Calculated properties

[r2SCAN on HSE06 geometries] gallium nitride (GaN), Al atom occupying a Ga lattice site next to a Li atom occupying a Ga lattice site, charge 0, spin 1, about C1 symmetry, nucleus: Ga with 4 N at 1.92 to 1.94 Å, 1.94 Å from the atom with the most spin (remark: the isotropic part lacks core polarization; in a test radical the isotropic part was over 25% off the all-electron value): gallium-69 contact hyperfine constant = -52.0 MHz, b(⁶⁹Ga) (axial hf term, A∥ = a + 2b) = 0.86 MHz